1. amorphous InGaZnO4 of low density (5.53 g/cm³), Zn atom (bonded to 4 O at 1.94 to 2.04 Å) (the 2nd highest in coupling of 3 such), defect-free, quenched sample 1: LAK on r2SCAN geometries (remark: such values missed their lab check; a learned potential made the glass) C_Q(⁶⁷Zn) 12.8 MHz